Calculated properties

| Compound | System | Theory | Remark | Hf 4f7/2 CLS relative to the substrate component [eV] |
|---|---|---|---|---|
| fluorinated m-HfO2(-111) slab with 18.3 F atoms per nm² of surface | surface Hf atom (bonded to 5 F and 2 O, and to O of the adsorbate; 1.0 Å below the adsorbate-free surface's top heavy atom) beside intact adsorbed SiMe3(OMe), adsorbed at a surface density of 0.76 × 10¹⁴ per cm² | HSE06 ΔSCF on r2SCAN+rVV10 geometries | its lab check passed, but had no case like this; the surface is metastable, as it has a lower form; a bond of the surface opens; less sure, as electrons probably drifted into a level that the hole pulls down; less sure for a transition metal in a compound | 2.11 |